Computed values

Ba₂AlTaO₆ (space group Fm3̄m, No. 225) by r2SCAN+D3(BJ)-ATM → average volume per atom 12.6 Å3/atom
BeSeO4 (space group I-4) by MACE-MPA-0 (machine-learned potential) → ΔEf -1.48 eV atom⁻¹; vs measured: BeSeO4 (phase not stated): formation enthalpy = -890.36 kJ/mol (298.15 K)